In3Ga5Se8, 2D sheet / r2SCAN+D4 (remark: doubtful: it includes the strain energy of another functional's geometry) / mixing energy relative to isostructural InSe and GaSe sheets: 17.19 meV per atom
InGaSe2, 2D sheet / DFT (PBEsol) (remark: doubtful: the cell and its end members may not have kept one structure) / mixing energy relative to isostructural InSe and GaSe sheets: 8.295 meV per atom